Simulation summary

RbAlF₄ (space group P4/mbm, No. 127), n-type conduction by r2SCAN with spin–orbit coupling → Seebeck coefficient at 300 K (doping 1e+18 per cm³) -405 μV/K, Seebeck coefficient at 300 K (doping 1e+19 per cm³) -214 μV/K, Seebeck coefficient at 300 K (doping 1e+20 per cm³) -68 μV/K
YAl₇N₈ (space group Cm, No. 8), n-type conduction by r2SCAN with spin–orbit coupling → Seebeck coefficient at 300 K (doping 1e+18 per cm³) -338 μV/K, Seebeck coefficient at 300 K (doping 1e+19 per cm³) -156 μV/K, Seebeck coefficient at 300 K (doping 1e+20 per cm³) -43 μV/K
PdSnS (space group Pca2₁, No. 29), n-type conduction by HSE06 with spin–orbit coupling → Seebeck coefficient at 300 K (doping 1e+18 per cm³) -407 μV/K, Seebeck coefficient at 300 K (doping 1e+19 per cm³) -226 μV/K, Seebeck coefficient at 300 K (doping 1e+20 per cm³) -99 μV/K, Seebeck coefficient at 300 K (doping 1e+21 per cm³) -31 μV/K
Cu₂CdSiTeS₃ (space group Cm, No. 8), n-type conduction by HSE06 with spin–orbit coupling → Seebeck coefficient at 300 K (doping 1e+18 per cm³) -294 μV/K, Seebeck coefficient at 300 K (doping 1e+19 per cm³) -126 μV/K, Seebeck coefficient at 300 K (doping 1e+20 per cm³) -42 μV/K
ZnSe₂O₅ (space group Pbcn, No. 60), n-type conduction by r2SCAN with spin–orbit coupling → Seebeck coefficient at 300 K (doping 1e+18 per cm³) -562 μV/K, Seebeck coefficient at 300 K (doping 1e+19 per cm³) -364 μV/K, Seebeck coefficient at 300 K (doping 1e+20 per cm³) -176 μV/K, Seebeck coefficient at 300 K (doping 1e+21 per cm³) -37 μV/K
SrCa₅O₆ (space group C2/m, No. 12), n-type conduction by HSE06 with spin–orbit coupling → Seebeck coefficient at 300 K (doping 1e+18 per cm³) -522 μV/K, Seebeck coefficient at 300 K (doping 1e+19 per cm³) -326 μV/K, Seebeck coefficient at 300 K (doping 1e+20 per cm³) -145 μV/K, Seebeck coefficient at 300 K (doping 1e+21 per cm³) -39 μV/K
SrCaAs₂O₇ (space group P-1, No. 2), hole transport by r2SCAN with spin–orbit coupling (remark: The holes are so heavy that they may hop rather than move in bands, which the calculation assumes) → Seebeck coefficient at 300 K (doping 1e+18 per cm³) 768 μV/K, Seebeck coefficient at 300 K (doping 1e+19 per cm³) 570 μV/K, Seebeck coefficient at 300 K (doping 1e+20 per cm³) 371 μV/K, Seebeck coefficient at 300 K (doping 1e+21 per cm³) 167 μV/K
Ba₃CaSe₄ (space group Cmmm, No. 65), hole transport by HSE06 with spin–orbit coupling → Seebeck coefficient at 300 K (doping 1e+18 per cm³) 512 μV/K, Seebeck coefficient at 300 K (doping 1e+19 per cm³) 317 μV/K, Seebeck coefficient at 300 K (doping 1e+20 per cm³) 142 μV/K, Seebeck coefficient at 300 K (doping 1e+21 per cm³) 57 μV/K
Cs₃CdH₅ (space group I4/mcm, No. 140), hole transport by r2SCAN with spin–orbit coupling → Seebeck coefficient at 300 K (doping 1e+18 per cm³) 476 μV/K, Seebeck coefficient at 300 K (doping 1e+19 per cm³) 281 μV/K, Seebeck coefficient at 300 K (doping 1e+20 per cm³) 113 μV/K, Seebeck coefficient at 300 K (doping 1e+21 per cm³) 34 μV/K
Sr3In(BO3)3 (space group R-3), holes by HSE06 with spin–orbit coupling (remark: The holes are so heavy that they may hop rather than move in bands, which the calculation assumes) → Seebeck coefficient at 300 K (doping 1e+18 per cm³) 820 μV/K, Seebeck coefficient at 300 K (doping 1e+19 per cm³) 621 μV/K, Seebeck coefficient at 300 K (doping 1e+20 per cm³) 423 μV/K, Seebeck coefficient at 300 K (doping 1e+21 per cm³) 220 μV/K
SeS (space group P1, No. 1), n-type conduction by HSE06 with spin–orbit coupling → Seebeck coefficient at 300 K (doping 1e+18 per cm³) -539 μV/K, Seebeck coefficient at 300 K (doping 1e+19 per cm³) -344 μV/K, Seebeck coefficient at 300 K (doping 1e+20 per cm³) -168 μV/K, Seebeck coefficient at 300 K (doping 1e+21 per cm³) -69 μV/K
Ga₃AsSe₃ (space group Cm, No. 8), n-type conduction by r2SCAN with spin–orbit coupling (remark: The undoped crystal's own electrons and holes change the coefficient by 10 μV/K or more up to 10¹⁸ per cm³ at 900 K, and the second set's often at heavier doping and lower temperature too. Those values hang on the gap, and on giving electrons and holes the same relaxation time. r2SCAN usually makes a gap too narrow. HSE06 gives these bands a gap of 1.31 eV) → Seebeck coefficient at 300 K (doping 1e+18 per cm³) -242 μV/K, Seebeck coefficient at 300 K (doping 1e+19 per cm³) -89 μV/K, Seebeck coefficient at 300 K (doping 1e+20 per cm³) -51 μV/K